[LDA] In4P3As [Pmm2], Sb substituting for As, 1 in 4: substitutional energy = 0.42 eV
[PBEsol] Cr [Pm-3n], manganese on a lattice site (MnCr) (14-fold site), 1 out of 32: substitutional energy = -0.03 eV
[r2SCAN] La8CoCu2 [C2/m], nickel replacing copper (NiCu), 1 out of 6: substitutional energy = -0.35 eV
[SevenNet-l3i5 (machine-learned potential)] GaS [R-3m], silicon replacing sulfur (SiS), 1 out of 14 (remark: doubtful: it includes the strain energy of another functional's geometry): substitutional energy = 3.13 eV
[PBEsol] Hf2Fe2Zn [P4/mbm], Mn substituting for Fe, 1 in 12: substitutional energy = 0.20 eV
[PET-OMat-S (machine-learned potential)] 2H-SnS2 [P-3m1], Ag substituting for Sn, 1 in 9 (remark: doubtful: it includes the strain energy of another functional's geometry): substitutional energy = 2.72 eV
[r2SCAN] fluorite-type PtSn2, magnesium replacing tin (MgSn), 1 out of 16 (remark: doubtful): substitutional energy = -1.23 eV
[HSE06] Cu4Sn3Bi [Pmm2], lead replacing bismuth (PbBi), 1 out of 4: substitutional energy = 0.04 eV
[mBEEF] Pt3Al [P4/mbm], Sc substituting for Al, 1 in 8 (remark: doubtful: it includes the strain energy of another functional's geometry): substitutional energy = -1.51 eV
[HSE06] Pd9AgBi2 [P4/mmm], gold replacing palladium (AuPd) (site 2 of 4), 1 out of 18 (remark: doubtful: it includes the strain energy of another functional's geometry): substitutional energy = 0.35 eV
[PET-MAD-S 1.6 (machine-learned potential)] ordered chalcopyrite ZnSnP2, bromine replacing phosphorus (BrP), 1 out of 16: substitutional energy = 0.84 eV
[r2SCAN] Ti2IrSi2 [C2/m], Ru substituting for Ir, 1 in 6: substitutional energy = 0.48 eV
[r2SCAN+rVV10] HfS3 [P21/m], aluminum replacing hafnium (AlHf), 1 out of 8: substitutional energy = 3.97 eV
[MACE-MPA-0 (machine-learned potential)] Pb6SSe3Te2 [Pmm2], gallium replacing lead (GaPb) (site 1 of 6), 1 out of 24: substitutional energy = 0.55 eV
[PET-OMat-S (machine-learned potential)] L12 Ni3Ge [Pm-3m], rhenium replacing nickel (ReNi), 1 out of 24: substitutional energy = 1.46 eV
[PET-MAD-S 1.6 (machine-learned potential)] Sc8As3Se4 [C2/m], aluminum replacing arsenic (AlAs) (site 2 of 2), 1 out of 6: substitutional energy = 3.29 eV
[r2SCAN] Pd2Au3Cu [C2/m], silver replacing palladium (AgPd) (site 1 of 3), 1 out of 12: substitutional energy = -0.04 eV
[PET-OMAD-S (machine-learned potential)] La2AuCu4Si3 [C222], antimony replacing silicon (SbSi) (4-fold site), 1 out of 9: substitutional energy = -0.39 eV
[r2SCAN] In2S3 [I41/amd], lead replacing indium (PbIn) (site 2 of 3), 1 out of 16: substitutional energy = 1.52 eV
[PET-OMat-S (machine-learned potential)] orthorhombic perovskite LaYO3, tantalum replacing yttrium (TaY), 1 out of 8: substitutional energy = 3.85 eV
[HSE06] CaSc2Pt3 [P4/mmm], Ag substituting for Pt (14-fold site), 1 in 12 (remark: doubtful): substitutional energy = 1.93 eV
[r2SCAN+D3(BJ)] HfGeSi2O8 [Cmm2], N substituting for O (next to 1 Ge, 1 Hf and 1 Si), 1 in 16: substitutional energy = 4.86 eV
[MACE-MPA-0 (machine-learned potential)] Y2ScAlN4 [C2/m], hafnium replacing yttrium (HfY), 1 out of 8: substitutional energy = -1.10 eV
[PBEsol] LiBi [P4/mmm], Ge substituting for Bi, 1 in 16: substitutional energy = 0.58 eV